## divanadium nitride in #162, vanadium-site silicon, chemical potentials bounded by the elemental phases or spontaneous vacancy formation, competing compounds not considered
optB86b-vdW on r2SCAN geometries results
remark: not checked against measurements
heat of solution of bulk silicon at the V-rich limit: 2.53 eV
heat of solution of bulk silicon at the N-rich limit: 0.88 eV

## Zn diffusion along the (11-22)[1-100] symmetric tilt grain boundary in hcp Ru
PBEsol results
remark: the same calculation in r2SCAN missed its lab check
E$_{segr}$ vs the solute in its ground-state site in bulk Ru (<0 = bound): -0.36 eV

## amorphous In-Ga oxide (In:Ga = 1:1), O atom (bonded to 1 In and 2 Ga; 3.18 Å from the defect) at an O vacancy (charge +2; the missing O was bonded to 1 In and 2 Ga; nearest metals Ga at 1.8 Å, Ga at 2.3 Å, In at 2.5 Å, In at 3.1 Å and In at 3.4 Å)
LAK on r2SCAN geometries results
remark: such values missed their lab check; a learned potential made the glass
electric quadrupole coupling constant C_Q of the O-17 nucleus: -4.31 MHz

## near-interface oxygen vacancy in a-La$_{2}$O$_{3}$/a-SiO$_{2}$, a-SiO$_{2}$ side, 0.3 Å from interface 1, local coordination 2 La + 1 Si
HISS results
remark: one site in one model; a metastable level in HSE06; not converged with the cell's size; the same calculation in HSE06 missed its lab check
thermodynamic charge-state transition energy (+2/+1) measured from the valence band top of amorphous La$_{2}$O$_{3}$: 3.18 eV

## P-3m1 hexagonal La$_{2}$O$_{3}$ (0001) film, free-standing, 4 cation layers, p(2×2), on each face 3 O each exchanged for 2 F per 53 Å² cell, hkl on a = 3.9, b = 3.9, c = 6.1 Å
r2SCAN on r2SCAN+rVV10 geometries results
remark: not checked against measurements; the film left that phase as it relaxed, and what it became depends on the search; the phase may yet survive in DFT
slab excess energy over the bulk crystal and isolated HF and H$_{2}$O at 0 K, divided by the combined area of both faces: -1.916 J/m²
energy relative to the bulk hexagonal (P-3m1) phase and free HF and H2O at 0 K: -798.7 meV per cation
E$_{sub}$ per substitution of 2 F for one O on the pristine slab, using HF and producing H$_{2}$O (negative when energetically favoured): -3.010 eV
absolute electrostatic potential energy difference between the vacuum regions on either side of the slab: 0.00 eV

## ZnCu in #221, under (112)[$\bar{1}$$\bar{1}$1] shear, all other stress components relaxed
r2SCAN results
remark: so low a stress is rough, and there may be a later peak
true shear stress τ at γ = 6.6%: 0.57 GPa
true shear stress τ at γ = 7%: 0.50 GPa
true shear stress τ at γ = 10.5%: 0.29 GPa

## beta-Si3N4 in P63/m, vacancy of Si next to interstitial H, net spin 0 μB at charge -1 and 1 μB at charge -2, in a metastable form at charge -2
DD-r2SCAN results
remark: a lower electronic state was found; one charge is never the lowest (negative U); the carrier moves to other atoms on the way, and a lower barrier may exist; one vibration describes it poorly; such barriers missed their lab check, and real ones can be far lower
height of the crossing point above the initial-state minimum in the configuration coordinate diagram, electron capture at q = -1: 0.24 eV
nonradiative electron capture barrier in the Marcus approximation, charge state -1 before capture: 0.11 eV

## thermal ALD of Mo$_{2}$N on Mo/N-terminated β-Mo$_{2}$N(001) from MoCl$_{5}$, then (CH$_{3}$)$_{3}$CNH$_{2}$, doses: 10 Pa for 2 s then 100 Pa for 10 s, with 5 s purges
a mean-field microkinetic model on rev-vdW-DF2 (worse than guessing on published processes) results
remark: this model missed its lab check; the model lacks some of a nitride's states, so a lack of growth may be false; no growth of Mo2N, with solid MoCl2 favoured; that may be false, as this functional puts deposition too far uphill
net growth per cycle (GPC) of Mo at 100 °C: 0.00 atoms/nm²
net growth per cycle (GPC) of N at 100 °C: 0.00 atoms/nm²
net growth per cycle (GPC) of Mo at 200 °C: 0.00 atoms/nm²
net growth per cycle (GPC) of N at 200 °C: 0.00 atoms/nm²
net growth per cycle (GPC) of Mo at 300 °C: 0.00 atoms/nm²
net growth per cycle (GPC) of N at 300 °C: 0.00 atoms/nm²

## nickel disilicide in #225, vacancy-mediated titanium diffusion, substitutional on the Ni site, paired with a Ni vacancy, chemical potentials limited by the elemental phases or spontaneous vacancy formation, competing compounds neglected
r2SCAN results
remark: this method missed its lab check; an upper bound; diffusion in real samples may be far faster
E$_{a}$ for diffusion, equilibrium c$_{v}$, Ni-rich: 3.40 eV
E$_{a}$ for diffusion, equilibrium c$_{v}$, Si-rich: 3.06 eV

## 4H-silicon carbide, silicon-site iron, 4H, Si(h) site, charge state +2, 2 unpaired electrons
PBEsol results
remark: from a small supercell, whose images affect the defect strongly; sensitive to a small gap between the defect's levels
on-site force constant of Fe along the softest direction: 23.0 eV/Å²
intermediate principal value of the onsite force-constant tensor Φ$_{ii}$ of the iron atom: 23.0 eV/Å²
on-site IFC of Fe (stiffest axis): 23.1 eV/Å²

## bare Si(001)-2×1, band of the antisymmetric B-H stretch of BH2 bonded to Si and Sn (one mode per cell) at the reacting site after the step BH3(g) → BH2* + H* (at the two atoms of one dimer (bare Si and bare Sn)), 2.4 nm² supercell
PBEsol results
remark: the product may have lower forms
harmonic frequency: 2531 cm-1

## monoclinic hafnium oxide, complex of hafnium-site barium and hafnium-site tantalum, charge 0, spin 1/2, about C1 symmetry, nucleus: Hf with 7 O at 2.00 to 2.77 Å, 2.77 Å from the atom with the most spin
HSE06 results
remark: this charge is never the stable one; the isotropic part lacks core polarization
¹⁷⁷Hf Fermi contact hyperfine interaction: -15.1 MHz
axial part (A∥ − A$_{iso}$)/2 of the ¹⁷⁷Hf hyperfine tensor: 0.33 MHz